Compound	Space group	System	Functional	Remark	Critical defect concentration for a 10% drop in κL at 300 K [cm⁻³]	Critical defect concentration for a 50% drop in κL at 300 K [cm⁻³]
3C-SiC	F-43m	Be on C's site, neutral, 2 unpaired electrons	HSE06 (partly with r2SCAN force constants) + T-matrix and Boltzmann transport	the same calculation in r2SCAN missed its lab check; leaves out scattering by the defect's spin or reorientation; may not be converged in the phonon mesh; from a small supercell, whose images affect the defect strongly	1.6e+18	3.1e+19
wurtzite AlN	-	Se_N center, charge -1, no free-carrier scattering, averaged over directions	r2SCAN + T-matrix and Boltzmann transport	this method missed its lab check on dopants that give free carriers; the defect's scattering is probably a little low	2.5e+18	3.8e+19